Hf3NbO8 (P-4m2), -1.6% biaxial strain in the (110) plane | PET-MAD-S 1.6 (machine-learned potential) | atomic volume: 10.6 Å³ per atom